HSE03 run on InSbGeTe4 [R3m, #160], ultrathin sheet, 2 layers finished: calculated lowest direct band-gap energy E_dir = 0.635 eV
DFT (r2SCAN) run on Mg3La3Ir2Au [P-62m, #189], (10-10) surface plane, 13.1 Å film finished: E_vac − EF = 2.3 eV
r2SCAN+rVV10 run on BaTiBi3 [P63/mmc, #194] finished: formation enthalpy = -0.6 eV atom⁻¹
vdW-DF2 run on LaNiSiN [P4/nmm, #129], neutral lanthanum vacancy, 32-atom cell, from the pure elements (remark: doubtful: it includes the strain energy of another functional's geometry) finished: formation enthalpy = 3.6 eV